First-principles data

Crystal  Symmetry  Theory  Magnitude of ms(Pa) with SOC [μB]
Rb3Ac2PaS6  C2/m  r²SCAN+rVV10  1.05